First-principles data

formula	system	method	remark	log10(R_Ru(0001)/R_AlN) for uptake at 150 °C	log10(R_Ru(0001)/R_AlN) for uptake at 250 °C	log10(R_Ru(0001)/R_AlN) for uptake at 350 °C
bare Ru(0001) surface relative to the AlN(0001) surface with NH₂ on three quarters of its outermost Al atoms and NH₃ on the remainder	initial uptake of bis(acetylacetonato)dicarbonylruthenium with no inhibitor, under 10 Pa of precursor	transition-state theory on optB88-vdW//r²SCAN+rVV10 (no better than guessing on published processes)	r2SCAN+rVV10 missed its lab check on sticking probabilities; first steps on ideal surfaces, not a film's selectivity; this approach missed its lab check on selectivity; uptake on AlN may be too high; uptake on Ru(0001) may be too high	11.9	9.9	8.7